half-Heusler MgPdSb, (2 1 1) slab / DFT-PBEsol / surface energy σ: 1.1 J m-2
As1 S3 Tl3 [R3m], (02$\bar{2}$1) slab / r2SCAN+rVV10 / surface energy σ: 0.3 J m-2
Ho2 Sb4 Zn1 [P$\bar{4}$m2], (1 1 2) slab / DFT (r2SCAN) / surface energy σ: 0.7 J m-2
Ga1 Ho3 S6 [Cmc2$_{1}$], (1 3 1) slab / r2SCAN+rVV10 / surface energy σ: 0.9 J m-2
La1 Mo1 O3 [Pnma], (1 0 0) slab / r2SCAN+U / surface energy σ: 1.5 J m-2
Fe3 Ge1 Zr2 [P6$_{3}$/mmc], (0001) slab / DFT (r2SCAN) / surface energy σ: 2.2 J m-2
Nb7 Ta3 [C2/m], (1 1 1) slab / DFT (r2SCAN) / surface energy σ: 2.6 J m-2
orthorhombic GeS [Pnma], (0 0 1) slab / r2SCAN+D4 / surface energy σ: 0.3 J m-2
Ag2 Mo3 O16 Te3 [C2], (1 1 0) slab / DFT (r2SCAN) / surface energy σ: 0.2 J m-2
K3MoF6 [Fm-3m], (100) surface / r2SCAN+U (remark: perhaps lowered by a distortion) / surface energy σ: 0.5 J m-2
Ag3SbS4 [Pmn21], (010) surface / r2SCAN+rVV10 / surface energy σ: 0.3 J m-2
bridgmanite (MgSiO3) [Pnma], (120) surface / DFT (r2SCAN) / surface energy σ: 1.1 J m-2
Ag2 Cd1 Pb1 S1 Te3 [Cm], (0 0 1) slab / r2SCAN+rVV10 / surface energy σ: 0.3 J m-2
Mg1 Mn1 O6 Ti2 [R3], (01$\bar{1}$2) slab / DFT (r2SCAN) / surface energy σ: 1.3 J m-2
Bi1 Cl6 Er1 [Amm2], (1 0 4) slab / r2SCAN+rVV10 / surface energy σ: 0.2 J m-2
Mn3 Pd7 [C2/m], (1 1 1) slab / DFT (r2SCAN) / surface energy σ: 1.8 J m-2